DFT results

[HSE06] Sr2TlInI6 [R3, No. 146], neutral vacancy on the strontium sublattice (site 2 of 2), 30-atom supercell: calculated width of the largest electronic gap close to EF = 2.294 eV, calculated energy gap between occupied and unoccupied states = 0.667 eV
[LDA] davemaoite (calcium metasilicate) [Pm-3m, No. 221], iridium on the calcium site, 1 of 7 replaced: calculated width of the largest electronic gap close to EF = 1.488 eV, calculated energy gap between occupied and unoccupied states = 0.337 eV
[DD-r²SCANH] HfSiO4 [I41/amd], K substituting for Hf, 1 in 8: calculated width of the largest electronic gap close to EF = 6.539 eV, calculated energy gap between occupied and unoccupied states = 0.000 eV, total spin magnetic moment of the cell = 3 μB, largest local magnetic moment (spin contribution) = 0.315 μB [lab value: undoped HfSiO4 (amorphous): band gap = 6.0 eV]
[r²SCAN-L] Ba2ZnSi2O7 [C2/c, No. 15]: calculated width of the largest electronic gap close to EF = 4.369 eV, calculated energy gap between occupied and unoccupied states = 4.369 eV
[HSE06] FeB2O4 [C2/c, No. 15], neutral vacancy on the oxygen sublattice (3-fold site), 28-atom supercell (remark: not the ground state): calculated width of the largest electronic gap close to EF = 3.201 eV, calculated energy gap between occupied and unoccupied states = 3.201 eV, total spin magnetic moment of the cell = 16 μB, largest local magnetic moment (spin contribution) = 3.616 μB
[r²SCANh] ordered Mg0.5Cd0.5S0.5Se0.5 [Cm, No. 8], neutral selenium-on-sulfur antisite (next to 2 Cd and 2 Mg), 36-atom supercell: calculated width of the largest electronic gap close to EF = 2.749 eV, calculated energy gap between occupied and unoccupied states = 2.749 eV
[DD-r²SCANH] Cs2PtH4 [P42/mnm], neutral H vacancy (site 2 of 2), 28-atom cell (remark: doubtful): calculated width of the largest electronic gap close to EF = 3.016 eV
[HSE06] In2B3N5 [Cm, No. 8], neutral vacancy on the nitrogen sublattice (site 5 of 5), 30-atom supercell: calculated width of the largest electronic gap close to EF = 0.727 eV, calculated energy gap between occupied and unoccupied states = 0.727 eV, total spin magnetic moment of the cell = 1 μB, largest local magnetic moment (spin contribution) = 0.306 μB